Calculated properties

rubidium lithium uranium sulfide (Rb2LiUS4) [P2/m] was studied in r2SCAN+rVV10, where its volume equals 26 Å³/atom.

Within r²SCAN, kukharenkoite-(La) (Ba2La(CO3)3F) is found to have an elastic constant (C11) of 137 GPa, an elastic constant (C12) of 35.5 GPa, an elastic constant (C13) of 47.3 GPa, an elastic constant (C22) of 142 GPa, an elastic constant (C23) of 51.4 GPa and an elastic constant (C33) of 97.5 GPa.

Within r²SCAN, CaCoNiB2 [I-4m2] is found to have a permittivity at 633 nm (ε1) of -1.4 and a permittivity at 633 nm (ε2) of 14.

cesium thallium bismuth bromide (CsTl2BiBr6) [R3] was studied in r2SCAN+rVV10, where its distance to the next valence band equals 0.24 eV.

Na3Ca2PuO6 [C2/m] was studied in r2SCAN+U, where its field gradient Vzz (Ca) equals 2.40 ×10²¹ V/m², its field gradient's asymmetry (Ca) equals 0.10, its quadrupole coupling size (Ca) equals 2.36 MHz and its highest NQR line (Ca) equals 0.506 MHz.

SrYSn6 [P4/mmm] was studied in r²SCAN, where its permittivity at 633 nm (ε1) equals -26 and its permittivity at 633 nm (ε2) equals 21.

barium platinum oxide (Ba3PtO4) [I4/mmm] was studied in r²SCAN, where its mean electron effective mass equals 0.69 m_e.

intermetallic Hf2ZrAl [P4/mmm] was studied in r²SCAN, where its resistivity times mean free path along worst axis equals 14.9 ×10⁻¹⁶ Ω m².

intermetallic Zn4Ga3 [Immm] was studied in r²SCAN, where its width of hyperbolic range equals 0.00 eV and its mean interband ε2 from 800 to 2500 nm equals 41.

Within r²SCAN, intermetallic MgPtCuAl [F-43m] is found to have an electrons per atom (filled shells, Pt 5d) of 9.3, a band centre from the Fermi level (filled shells, Pt 5d) of -4.00 eV, an electrons per atom (filled shells, Cu 3d) of 9.8, a band centre from the Fermi level (filled shells, Cu 3d) of -3.45 eV, an electrons per atom (filled shells, Al 3p) of 2.8 and a band centre from the Fermi level (filled shells, Al 3p) of -3.88 eV.

Within r2SCAN+rVV10, indium tin telluride (In2SnTe4) [I-4] is found to have a distance to the next valence band of 0.70 eV.

scandium molybdenum nitride (Sc3MoN4) [P2/c] was studied in r²SCAN, where its formation energy equals -1.8 eV/atom.

Ni2GaSi [P4/mmm] was studied in r²SCAN, where its colour CIELAB (L*) equals 78, its colour CIELAB (a*) equals -1, its colour CIELAB (b*) equals 6 and its colour CIELAB (C*) equals 6.

Within r2SCAN+rVV10, Ca2GeSe4 [Ama2] is found to have a volume of 26 Å³/atom.

Within HSE06, barium manganese aluminum fluoride (Ba2Mn2AlF11) [P32] is found to have a computed band gap of 5.3 eV.

Within r²SCAN, zinc manganese chromium sulfide (ZnMnCr4S8) [F-43m] is found to have a bulk over shear modulus of 2.17, a longitudinal sound speed of 6.18 km/s, a transverse sound speed of 3.30 km/s, a mean sound speed of 3.69 km/s, a Debye temperature of 418 K and a minimum lattice thermal conductivity of 1.0 W/(m K).